DFT results

K2Na2HgAs2 (R-3m) / evGW@r2SCAN / computed band gap: 2.0 eV